DFT results

PdCuAuZn (Pmmm) was studied in DFT (PBEsol), where its ρ(300 K) for 8 nm × 8 nm wire equals 18.0 μΩ cm.
Within DFT (PBEsol), Pd2YbLa2 (Cmmm) is found to have a ρ(300 K) for 8 nm × 8 nm wire of 53.6 μΩ cm.
Within DFT (PBEsol), Pb4Ir4Ba3 (I-43m) is found to have a ρ(300 K) for 8 nm × 8 nm wire of 140.7 μΩ cm.
InTiNi2 (Fm-3m) was studied in DFT (PBEsol), where its ρ(300 K) for 8 nm × 8 nm wire equals 71.3 μΩ cm.
Within DFT (PBEsol), Hg3AuBaCs (P3m1) is found to have a ρ(300 K) for 8 nm × 8 nm wire of 83.4 μΩ cm.
Al5PdSc (P4/mmm) was studied in DFT (PBEsol), where its ρ(300 K) for 8 nm × 8 nm wire equals 22.5 μΩ cm.
Within DFT (PBEsol), ZnCa (Cmcm) is found to have a ρ(300 K) for 8 nm × 8 nm wire of 18.0 μΩ cm.
Al4RhLaSi2 (P4/mmm) was studied in DFT (PBEsol), where its ρ(300 K) for 8 nm × 8 nm wire equals 47.9 μΩ cm.